Computed values

- S diffusion along the Σ27 (115)[1-10] symmetric tilt grain boundary in fcc Cu: RPBE (remark: the same calculation in r2SCAN missed its lab check) migration barrier of the pair of substitutional S and a vacancy on Cu sites (along [1-10]) 0.56 eV, migration barrier of the pair of substitutional S and a vacancy on Cu sites (along [55-2]) 0.60 eV, migration barrier of the S interstitial or interstitialcy (along [1-10]) 0.28 eV, migration barrier of the S interstitial or interstitialcy (along [55-2]) 1.14 eV